Computed values

Cd4HgTe2Se3 in Cm, (100)-plane biaxial strain: +1.5% by SevenNet-l3i5 (machine-learned potential) => volume 33 Å³/atom
Sr2Ca2SiGe in Imma, (001)-plane biaxial strain: +1.5% by MVS => mean electron mass 0.40 m_e
ordered Mo0.5W0.5Si2 in P4/nmm by TM => calculated band gap 0.0 eV
CaScSb2 in I4/mmm, (001)-plane biaxial strain: +2.4% by DFT-HSE06 => calculated band gap 0.0 eV
Sc2CdGeO5 in P3m1 by rev-vdW-DF2 => onset of strong absorption (10 per μm) 2.207 eV, reflectance at 589 nm 27.23 %, refractive index at 589 nm 3.168, extinction coefficient at 589 nm 0.202, refractive index at 193 nm 2.106, extinction coefficient at 193 nm 1.815
copper fluorosilicate in P-1 by DFT-HSE06 => net moment 0.1 μB/atom
CsBiF4 in C2 by DFT-PBEsol => calculated smallest direct gap 4.721 eV
Cu2NiMoO6 in R3 by LDA+U => net moment 0.4 μB/atom
TiZnMg2 in P4/mmm by DFT-r2SCAN => density of states within about 0.2 eV of the Fermi level 0.781 states/eV per atom, mean Fermi velocity 3.463 10⁵ m/s
Mg2Zn2Se3Te in C2 by PBE0 => calculated smallest direct gap 3.409 eV
CsCl-type LaIn in Pm-3m by DFT-HSE06 => calculated band gap 0.0 eV
iodine pentafluoride in Cmc21 by HSE06+D3 => longest distance from F to its first shell of neighbours 1.913 Å